Within r2SCAN+rVV10, an M-phase (P21/c) ZrO2 (010) film with 6 layers of metal ions and vacuum on both sides (+1.5% equibiaxial strain, adsorbate-free) (remark: not checked against measurements) is found to have an average cation Bader charge in cation layer 1 from the surface (averaged over both surfaces) of 2.63 e, an average cation Bader charge in cation layer 2 from the surface (averaged over both surfaces) of 2.66 e and an average cation Bader charge in cation layer 3 from the surface (averaged over both surfaces) of 2.67 e.
Within r2SCAN+rVV10, a free-standing (100) film of 6 cation layers cut from antipolar orthorhombic (Pbca) HfO2 (indexed on a 10.0 × 5.2 × 5.0 Å cell, at -3% biaxial strain, bare) (remark: not checked against measurements; it may have no barrier to the lower form; only metastable) is found to have an average cation Bader charge in cation layer 1 from the surface (averaged over both surfaces) of 2.58 e, an average cation Bader charge in cation layer 2 from the surface (averaged over both surfaces) of 2.64 e and an average cation Bader charge in cation layer 3 from the surface (averaged over both surfaces) of 2.65 e.